First-principles data

r2SCAN meta-GGA run on monoclinic LuCoC (No. 14) finished: formation energy = -0.2 eV per atom